Simulation summary

Compound, Space group, Theory, Remark, Heat of formation [eV per atom]
Na2SrSnBr6, No. 146, LDA, -, -1.7
WMo5C6, No. 187, PBEsol, -, -0.2
FeC2N2SeS, No. 8, rVV10, not the ground state, 0.2
YNiSi, No. 187, OFR2, -, -0.8
Ba2TiMnO6, Fm-3m, HSE06, not the ground state, -2.7
ZrIr2Zn, No. 123, r2SCAN, -, -0.7
CaMgTe2, R-3m, r2SCAN, -, -1.4
Rb2InBiCl6, No. 146, r2SCAN, -, -1.6